Calculations on triclinic C12H8Ag3N3O7 [P-1, no. 2] with r2SCAN+rVV10 yield a compression modulus of 27 GPa. With r2SCAN+U, we obtain for rhombohedral BiNi4O8 [R-3, no. 148] a calculated band gap with SOC of 0.00 eV. Calculations on tetragonal NbPtZr2 [P4/mmm, no. 123] with r2SCAN yield a width of the photon-energy range with hyperbolic dispersion of 0.00 eV and an avg. Im ε_inter for λ from 800 to 2500 nm of 51. With r2SCAN+rVV10, we obtain for triclinic C14H10FN3O [P-1, no. 2] an effective electron mass in the a direction of 2.4 m_0, a conduction-band effective mass at 6° to the b direction of 6.8 m_0 and a m_e* at 5° from the ab-plane normal of 45 m_0.